{"compound": "antifluorite dipotassium hexabromoosmate", "method": "DFT (r2SCAN)", "net magnetic moment [μB per atom]": 0.22}
{"compound": "Ti3C2Cr", "space_group": "P63/mmc", "method": "DFT (r2SCAN)", "density of states within about 0.4 eV of the Fermi level [states/eV per atom]": 0.425, "spin polarisation near the Fermi level [%]": 15.56, "largest spin moment on one atom [μB]": 2.862}